- triclinic CsSnS₃ in No. 2, gap: G0W0, wavelength: 450, height: 90: MPB, on r2SCAN with the gap of G₀W₀@r2SCAN least pitch of two waveguides at 450 nm 650 nm
- monoclinic Y₄Ga₂O₉ in No. 14: MPB, on r2SCAN with the gap of HSE06 least pitch of two waveguides at 450 nm 986 nm
- Y3Sb5O12 in I-43m: MPB, on r2SCAN with the gap of HSE06 least pitch of two waveguides at 450 nm 659 nm
- ScGaO3 in C2/m: MPB, on r2SCAN with the gap of HSE06 least pitch of two waveguides at 450 nm 895 nm
- monoclinic InGa₂AlO₆ in No. 15: MPB, on r2SCAN with the gap of HSE06 least pitch of two waveguides at 450 nm 976 nm
- monoclinic Ba₂BiTaO₆ in No. 12: MPB, on r2SCAN with the gap of HSE06 least pitch of two waveguides at 450 nm 611 nm